TiRuP (P-62m) (lattice parameters set to ScRuP values) was studied in PBEsol, where its density of states within about 0.2 eV of the Fermi level equals 0.950 states/eV per atom.
Within r2SCAN, Mn3Fe3GaGe (P4mm) ((001) plane strained biaxially by +2.25%) is found to have a density of states within about 0.2 eV of the Fermi level of 0.771 states/eV per atom, a spin polarisation near the Fermi level of -65.59 % and a largest spin moment on one atom of 3.044 μB.
PtSeTe (P3m1) was studied in LDA, where its density of states within about 0.2 eV of the Fermi level equals 0.339 states/eV per atom, its shear modulus (Hill average) equals 36.78 GPa, its Young's modulus (Hill average) equals 95.56 GPa, its elastic constant C11 equals 173.6 GPa, its elastic constant C12 equals 66.64 GPa and its elastic constant C13 equals 58.16 GPa.
Within rVV10, Hf3ZrN4 (Imm2) is found to have a density of states within about 0.2 eV of the Fermi level of 0.245 states/eV per atom.